DFT results

According to DFT-r2SCAN, ordered Sc3In0.875Al0.125S6 (#146) has a modulus of rigidity of 35 GPa and a Young's modulus of 93 GPa.
According to RPBE, Heusler ScNi2Ga(110) has a RPBE adsorption energy of N of -1.12 eV.
At the DFT-r2SCAN level, ordered MgSe0.5S0.5 (#115) shows a crystal density of 2.72 g/cc, an energy relative to the most stable decomposition products of 25 meV/atom and an atomisation energy per atom of 3.77 eV per atom.
At the DFT-r2SCAN level, Y3ZrN4 (#65) (remark: 100% if the elements aren't told apart) shows a relative area of the most exposed facet family in the Wulff construction of 67 %.
At the DFT-r2SCAN level, AgCuZnSnSe4 (#82) shows an E_f of -0.45 eV per atom.
According to r²SCAN+rVV10, Hf2B3 (Cmcm) has a K_0 of 234 GPa.
At the DFT-HSE06 level, CdMoN2 (#186) shows a computed bandgap energy of 0.00 eV.
At the DFT-r2SCAN level, PdSnSe2 (#31) shows a crystal density of 7.21 g/cc, an energy relative to the most stable decomposition products of 39 meV/atom, an atomisation energy per atom of 3.52 eV per atom and a D(E_F) of 0.23 per eV per atom.
According to DFT-r2SCAN, MnFeGe (#164) has an average energy of a set of vacancies of 0.68 eV.
At the DFT-r2SCAN level, the (02-21) surface of Mg2Ni3Si (R-3m) (no spin) shows a γ_surf of 1.92 J/m².
According to r²SCAN+U, BiCr8Mo7F48 (#148) has an E_f of -2.91 eV per atom.
At the the study of a defect (r²SCAN, against HSE06's band edges) level, a palladium dopant on an indium site (Pd_In) in ordered In0.5Al0.5N (#33) shows a defect formation energy E_f (E_F at midgap, most favorable chemical potentials) of 5.37 eV and a formation energy of the defect on its preferred site (Fermi level at midgap, most favourable chemical potentials) of 5.37 eV.